DFT results

At the PBE+D3(BJ) level, a neutral missing Se atom in ZrSSe (P-6m2) (supercell size: 24 atoms) shows a mean outward shift of the defect site's first shell of neighbours of 0.232 Å and a largest shift of a host atom of 0.528 Å.

According to GGA-PBE, a neutral C vacancy (3-fold site) in WSiC2 (P63mc) (32-atom cell) has a mean outward shift of the defect site's first shell of neighbours of -0.108 Å and a largest shift of a host atom of 0.362 Å.

According to GGA-PBE, a neutral missing Al atom in zincblende aluminum arsenide (F-43m) (supercell size: 54 atoms) has a mean outward shift of the defect site's first shell of neighbours of -0.081 Å and a largest shift of a host atom of 0.081 Å.

At the GGA-PBE level, a neutral Cl vacancy in Cs4PCl (Pmc21) (24-atom cell) shows a mean outward shift of the defect site's first shell of neighbours of 0.061 Å and a largest shift of a host atom of 0.187 Å.

At the r²SCAN level, a neutral missing S atom in MgPb<sub>2</sub>SSe<sub>2</sub> (P-3m1) (supercell size: 24 atoms) shows a mean outward shift of the defect site's first shell of neighbours of -0.080 Å and a largest shift of a host atom of 0.080 Å.

According to r²SCAN, a neutral missing K atom (10-fold site) in K<sub>4</sub>CdP<sub>2</sub> (R-3m) (supercell size: 28 atoms) has a mean outward shift of the defect site's first shell of neighbours of -0.116 Å and a largest shift of a host atom of 0.407 Å.

At the GGA-PBEsol level, a neutral Ga vacancy in CuAu-ordered Ga2AsSb (P-4m2) (32-atom cell) shows a mean outward shift of the defect site's first shell of neighbours of -0.342 Å and a largest shift of a host atom of 0.489 Å.

At the r²SCAN level, a neutral missing Ga atom (site 2 of 2) in Ga<sub>2</sub>In<sub>3</sub>As<sub>5</sub> (Cm) (supercell size: 40 atoms) shows a mean outward shift of the defect site's first shell of neighbours of -0.175 Å and a largest shift of a host atom of 0.530 Å.

At the GGA-PBEsol level, a neutral Sn-on-Si antisite (site 3 of 4) in SnSi4C3Ge2 (P3m1) (30-atom cell) shows a mean outward shift of the defect site's first shell of neighbours of 0.290 Å and a largest shift of a host atom of 0.290 Å.

According to GGA-PBEsol, a neutral missing Zr atom in ZrTiH<sub>2</sub> (Pmmm) (supercell size: 32 atoms) has a mean outward shift of the defect site's first shell of neighbours of -0.214 Å and a largest shift of a host atom of 0.298 Å.

At the GGA-PBE level, a neutral C vacancy in Ta3CN2 (P-6m2) (24-atom cell) shows a mean outward shift of the defect site's first shell of neighbours of 0.032 Å and a largest shift of a host atom of 0.033 Å.

According to GGA-PBE, a neutral B antisite on the Zn site in Mg<sub>6</sub>Zn<sub>2</sub>BN (P4/mmm) (supercell size: 40 atoms) has a mean outward shift of the defect site's first shell of neighbours of -0.147 Å and a largest shift of a host atom of 0.645 Å.